| compound | symmetry | method | electron effective mass [m_0] |
|---|---|---|---|
| CuF6Mg | P312 | r2SCAN | 7.20 |